Simulation summary

Ta4Nb5 (space group P-3m1) | N12-SX | average DOS within approximately ±0.2 eV of the Fermi level: 1.033 states/eV per atom
ordered Cd0.125Zn0.875O (space group P3m1, #156) | PBEsol | cell volume per atom: 12 Å³/atom
SnZrS2Se2, nanosheet | PBEsol | lowest zone-centre optic mode frequency (negative when imaginary): 21.64 cm^-1
NbW2Mo4 (space group I4mm, #107) | PBEsol+DMFT | largest local d moment surviving at long times in the paramagnet: 0.087 μB | largest instantaneous d-shell moment m_inst: 1.753 μB | quasiparticle mass enhancement factor m*/mb: 1.066
Fe6GaCd (space group P4/mmm, #123) | LDA (VWN) | magnetic moment: 1.8 μB per atom
Ta2WCo5Ni4 (space group Pmm2, #25) | r²SCAN (remark: doubtful: it includes the strain energy of another functional's geometry) | enthalpy of formation: -0.1 eV/atom
PbSn5Se6 (space group C2/m, #12) | optB88-vdW (remark: doubtful: it includes the strain energy of another functional's geometry) | enthalpy of formation: -0.5 eV/atom
Li3VTe4 (space group P-43m, #215) | r2SCAN+SOC | cell volume per atom: 36 Å³/atom
RuIrO4 (space group Pmn21), +1.2% biaxial strain in the (001) plane | LDA (remark: doubtful: the average over energy may be far from the value at the Fermi level itself, and can even change the other way) | average DOS within approximately ±0.4 eV of the Fermi level: 0.542 states/eV per atom
MgFeIr (space group Imma, #74), 90° magnetic spiral | PBEsol | average nearest-neighbor distance ⟨dNN⟩: 2.570 Å
SrMgAg2In2 (space group P-3m1, #164), -0.5% equibiaxial strain in (0001) | HSE12s | calculated band-gap energy: 0.0 eV
Al6Se5S (space group P3m1, #156), pressure: 1.5 GPa | HSE06+D3 | calculated band-gap energy: 1.8 eV
Fe13Ge3 (space group Pm-3m), +0.75% biaxial strain in the (001) plane | PBEsol+DMFT | calculated band-gap energy: 0.0 eV
Cs2SiH6 (space group Fm-3m, #225), uniaxial [001] strain of -1% | LDA | effective mass of electrons: 0.41 m₀
Sn4SiCGe4 (space group P1, #1) | r²SCAN | cell length a: 5.785 Å | unit-cell parameter b: 6.989 Å | unit cell dimension c: 7.065 Å | crystallographic density Dx: 5.593 g/cm3 | average nearest-neighbor distance ⟨dNN⟩: 2.307 Å | shortest center-to-vertex distance in the C coordination polyhedron: 1.899 Å
AuAs3O8 (space group C2/m) | HSE03 | calculated lowest direct bandgap: 1.736 eV
Ga2F3 (space group C2/m, #12) | PBEsol | cell volume per atom: 14 Å³/atom
SrPdFeAs2 (space group F222), +2.4% uniaxial strain along [001], other dimensions held | r²SCAN | average DOS within approximately ±0.4 eV of the Fermi level: 0.514 states/eV per atom | maximum atom-resolved spin moment: 2.931 μB | energy relative to the unstrained structure: 2.123 meV/atom | uniaxial stress (tension positive): 1.497 GPa
NiCo6Ge (space group P-6m2, #187), ε_biax = +1.5% in the (0001) plane, all other strains zero | LDA | average DOS within approximately ±0.2 eV of the Fermi level: 1.288 states/eV per atom | spin polarization near the Fermi level: -66.40 % | maximum atom-resolved spin moment: 1.372 μB
LiICl2 (space group P63/mmc), at 1 GPa | HSE06 | cell volume per atom: 26 Å³/atom
TaAg (space group P4/mmm, #123) | HSE06 | enthalpy of formation: 0.5 eV/atom
LiNbCoAl (space group P-43m, #215) | MS0 (remark: doubtful: it includes the strain energy of another functional's geometry) | enthalpy of formation: -0.2 eV/atom
C6H6ClN (space group P21/m, #11) | HSE06+D3(BJ) (remark: doubtful: it includes the strain energy of another functional's geometry) | enthalpy of formation: -0.1 eV/atom
Ga2Al6N6AsP (space group Cm, #8) | PBEsol | cell volume per atom: 13 Å³/atom